- gamma-GaSe, +0.75% biaxial strain parallel to (0001): PBE+D3(BJ) total energy per atom referenced to zero strain 0.784 meV per atom, mean in-plane stress (negative in compression) 0.803 GPa